DFT results

We ran r2SCAN+rVV10 with HSE06 band edges on a film of tetragonal Sr4P2O (001) on monoclinic ScTaO4 (11-1) and found that its Ev(Sr4P2O) - Ev(ScTaO4) is 3.80 eV and its Ec(Sr4P2O) - Ec(ScTaO4) is -0.09 eV. When a film of orthorhombic ScGe2 (010) on orthorhombic Bi2TeO6 (010) is calculated with r2SCAN+rVV10, the shortest interfacial contact distance is 2.04 Å and the interfacial dipole is -3.13 eV. When a film of orthorhombic ScSi (010) on monoclinic Ga2O3 (100) is calculated with r2SCAN+rVV10, the shortest interfacial contact distance is 2.15 Å and the interfacial dipole is -1.26 eV. We ran r2SCAN with HSE06 band edges on a crystalline HfMoC2 gate electrode on a-Al2O3 (remark: a learned potential made the glass; doubtful) and found that its p-type Schottky barrier is 4.367 eV.